(0001) La2TeF4 surface (R-3m, no. 166), top layer F, then F and La | DFT-r2SCAN | outer atoms move out from slab middle (F) -0.09 Å
(110) C4H7InO5 surface (Cmcm, no. 63), top layer H, then 2 H, C, CH, HO2 and C | r2SCAN+rVV10 | outer atoms move out from slab middle (H) -0.01 Å